Simulation summary

amorphous InGaZnO4 quenched at 270 K/ps, O atom (bonded to 1 Ga and 3 Zn; 3.24 Å from the defect) at an O vacancy (charge 0; the missing O was bonded to 2 In and 2 Zn; nearest metals Zn at 1.7 Å, In at 1.9 Å, In at 2.1 Å, Zn at 2.6 Å and Zn at 3.2 Å) by LAK on r2SCAN geometries (remark: such values missed their lab check; a learned potential made the glass) -> quadrupole coupling C_Q of ¹⁷O 2.44 MHz
indium zinc oxide (amorphous, 1 In per 3 Zn), O atom (bonded to 3 In and 1 Zn; 3.74 Å from the defect) at an O vacancy holding one H (charge +1; as H on metal; the missing O was bonded to 3 In and 1 Zn; nearest metals Zn at 2.0 Å, In at 2.1 Å, In at 2.2 Å, In at 2.7 Å and Zn at 2.8 Å) by DFT (r2SCAN) (remark: such values missed their lab check; a learned potential made the glass) -> quadrupole coupling C_Q of ¹⁷O -1.57 MHz, field-gradient asymmetry η 0.40
amorphous In-Ga-Zn oxide (In:Ga:Zn = 1:1:2), O atom (bonded to 1 In and 2 Zn; 3.20 Å from the defect) at interstitial H (charge -1; as a hydroxyl; nearest metals Zn at 2.3 Å, In at 2.5 Å, In at 2.8 Å, Zn at 2.8 Å and Ga at 3.1 Å) by HSE06 on r2SCAN geometries (remark: such values missed their lab check; a learned potential made the glass; it may ionize in a larger cell; metals trap two of the electrons, and in HSE06 such forms are almost never as stable as charge +1; includes a lasting rearrangement of the glass) -> quadrupole coupling C_Q of ¹⁷O 3.04 MHz
amorphous In-Ga-Zn-O (In:Ga:Zn = 5:1:3), O atom (bonded to 1 In, 1 Ga and 2 Zn; 2.97 Å from the defect) at an O vacancy (charge +2; the missing O was bonded to 1 Ga and 2 Zn; nearest metals Zn at 2.4 Å, Ga at 2.5 Å, Zn at 2.7 Å, Zn at 3.0 Å and Zn at 3.4 Å) by LAK on r2SCAN geometries (remark: such values missed their lab check; a learned potential made the glass; includes a lasting rearrangement of the glass) -> quadrupole coupling C_Q of ¹⁷O -1.89 MHz